With r2SCAN meta-GGA, we obtain for BaMg$_{2}$O$_{3}$ (space group #71) a κ$_{L}$ along the highest-κ direction at 300 K (r2SCAN, BTE) of 11.14 W/m·K.
With r2SCAN meta-GGA, we obtain for Mg$_{7}$Tl$_{2}$ (space group #162) a net spin moment of 0.0 μB per atom.
With r²SCAN+rVV10, we obtain for Ba$_{2}$As (space group #166) (remark: the magnetic order is undecided) a max. atomic moment of 0.05 μ_B, a μ_0M_s of 0.07 T and a modulus of the electron spin polarization P(E$_{F}$) of 45 %.
Calculations on Ac$_{5}$Sn$_{4}$ (space group #64) with r2SCAN meta-GGA yield a net spin moment of 0.1 μB per atom.
Calculations on stannite CuZn$_{2}$GaSe$_{4}$ with HSE06 hybrid DFT yield a computed E$_{g}$^dir of 1.86 eV and a computed E$_{g}$^SOC of 1.78 eV.
With HSE06 with spin-orbit coupling where it matters, at 300 K, we obtain for inverse perovskite Ba$_{3}$GeO (space group #62) an n-type DOS effective mass m$_{d}$* at the HSE06 level of 0.39 m₀.
Calculations on CaHgO2 (space group R-3m) with HSE06, on the structure from r²SCANh, of the electrons alone, at long wavelengths yield a n (HSE06) of 1.913 and a HSE06 birefringence of 0.259.
With Boltzmann equation in r²SCAN, with Te's mass set to 32, we obtain for ZnInAsTe (space group R3m) (temperature: 300, mass of: Te, mass: 32.0) a relative coherence contribution to the lattice thermal conductivity at 300 K (BTE, r2SCAN, one element's mass changed) of 0.42 %, a 4-phonon to total scattering rate ratio τ$_{4ph}$⁻¹/τ$_{tot}$⁻¹ for heat-carrying modes with one element's mass rescaled (phonon BTE, r2SCAN, 300 K) of 17.6 %, a phonon MFP at 50% κ$_{L}$ accumulation at 300 K from the r2SCAN BTE with the atomic mass of one element modified of 375.3 nm, a r2SCAN phonon thermal conductivity in the a direction at 300 K from Boltzmann transport theory with one element's mass artificially altered of 17.28 W/m·K, a b-axis lattice thermal conductivity at 300 K (BTE, r2SCAN) with the atomic mass of one element changed of 17.28 W/m·K and a r²SCAN Boltzmann transport lattice thermal conductivity κ$_{lat}$ along c at 300 K with an artificial mass for one element of 15.30 W/m·K.
With Boltzmann equation in r²SCAN+rVV10, we obtain for CuGa$_{2}$AsSe$_{2}$ (space group #119) an anisotropy factor κ$_{lat}$(max)/κ$_{lat}$(min) at T = 300 K from the BTE with the r2SCAN meta-GGA of 1.45, a lattice thermal conductivity along the least conductive direction at 300 K (BTE, r2SCAN) of 8.14 W/m·K, an average frequency-normalised phonon broadening at 300 K from r2SCAN including dispersion interactions of 1.5 % and an average κ$_{L}$ at 300 K (BTE, r2SCAN) of 10.55 W/m·K.
With r²SCANh, we obtain for CsTlO2 (space group P63/mmc) a computed energy gap of 2.1 eV.
With r2SCAN meta-GGA, we obtain for Al$_{5}$Si (space group #65) a mass per unit volume of 2.91 g/cm³, a ΔE vs. competing phases of 96 meV atom⁻¹, a cohesive energy of 3.68 eV atom⁻¹ and a Fermi-level density of states of 0.36 per eV per atom.
Calculations on Cu$_{3}$SI$_{2}$ (space group #44) with r2SCAN meta-GGA yield a mass per unit volume of 5.59 g/cm³, a ΔE vs. competing phases of 18 meV atom⁻¹, a cohesive energy of 3.09 eV atom⁻¹ and a Fermi-level density of states of 0.62 per eV per atom.
With r²SCAN+rVV10, we obtain for AlAsO3 (space group Pnma) a formation energy from the elements of -2.1 eV atom⁻¹.
Calculations on Ti$_{2}$CoAl$_{8}$ (space group #123) with r2SCAN meta-GGA yield a degree of current spin polarization (negative when minority-spin dominated) of 0.00 %, a lowest plasma frequency ω$_{p}$ along any direction of 2.54 eV, an ω$_{p}$ (maximum over directions) of 4.69 eV, a ρλ figure of merit of 16.6 10⁻¹⁶ Ω m², a ρλ along the best axis of 13.1 10⁻¹⁶ Ω m² and a resistivity scaling figure of merit ρ$_{0}$ × λ (worst axis) of 36.3 10⁻¹⁶ Ω m².
Calculations on Ca$_{5}$(BO$_{3}$)$_{3}$F (space group #8) with r²SCANh, of the electrons alone, at long wavelengths yield a linear birefringence of 0.049 and a RI of 1.645. Experimentally, it has a size of the birefringence of 0.053 (single crystal, at 589 nm).
With the Boltzmann equation for a metal (on r²SCAN's electron-phonon coupling, with PBEsol's spin-orbit correction), we obtain for Hf$_{2}$CAs (space group #194) an electron λ$_{mfp}$ (300 K, r2SCAN, any SOC correction applied) of 4.2 nm, a ρ$_{ph}$(300 K) of 34.43 uOhm cm, a r2SCAN resistivity of a square wire of width 8 nm at 300 K, including any spin-orbit correction of 35.3 uOhm cm, a Drude momentum relaxation time of electrons at 300 K in r2SCAN, with any spin-orbit coupling correction included of 7.4 fs, a resistivity along the most resistive direction divided by that along the least resistive (r²SCAN, any spin-orbit correction included) of 3.96 and a r2SCAN electron-phonon resistivity at 300 K in the lowest-resistivity direction, including any SOC correction of 25.85 uOhm cm.
Calculations on Ag2HgSnS4 (space group I-42m) with r²SCAN+rVV10 yield a γ$_{min}$ for Γ-point modes with ω > 50 cm⁻¹ of -0.21, a mode Grüneisen parameter of the highest-frequency zone-center phonon of 1.30, a pressure slope dν/dP of the highest-wavenumber Raman band of 7.26 cm⁻¹ per GPa, a pressure coefficient of the highest zone-center phonon frequency of 7.26 cm⁻¹ per GPa, a highest zone-centre vibrational wavenumber excluding the longitudinal-optical (LO) shift of 341 1/cm and a hydrostatic bulk modulus of 61 GPa.
With r²SCANh, we obtain for Gd$_{3}$CuO$_{6}$ (space group #2) a computed E$_{g}$^dir of 2.21 eV, a mass per unit volume of 7.88 g/cm³ and a ΔE vs. competing phases of 24 meV atom⁻¹.
Calculations on the (111) surface of Sc3MgRh4 (space group Im-3m) with r2SCAN meta-GGA yield a surface energy γ of 2.1 J/m2.
With HSE06 hybrid DFT, we obtain for the In-Al-Bi compound In3AlBi4 (space group P-43m) a computed energy gap of 0.0 eV.
With r2SCAN meta-GGA, we obtain for Er2CuSe (space group Cmcm) a r2SCAN resistivity of a square wire of width 8 nm at 300 K, including any spin-orbit correction of 44.4 uOhm cm, a Drude momentum relaxation time of electrons at 300 K in r2SCAN, with any spin-orbit coupling correction included of 10.3 fs, a phonon-limited resistivity at 77 K from the Ziman formula (r2SCAN, including any spin-orbit correction) of 9.85 uOhm cm, a ħω_p (r²SCAN) of 3.14 eV, a relative increase in electron-phonon resistivity with temperature at 300 K in r²SCAN (spin-orbit correction included, if any) of 0.345 % per K and a resistivity along the most resistive direction divided by that along the least resistive (r²SCAN, any spin-orbit correction included) of 3.90.
Calculations on TiAsTe (010) (space group #71) with r²SCAN+rVV10 yield a surface energy γ of 0.7 J/m2.
With strained cells' levels (r²SCAN, without spin-orbit coupling), we obtain for Ag$_{4}$SiO$_{4}$ (space group #86) a deformation potential E$_{def}$ of the valence band of 3.5 eV.
Calculations on Mn$_{2}$Ge$_{3}$O$_{8}$ (space group #212) with r²SCAN+U yield a mean atomic volume of 11 Å³/atom.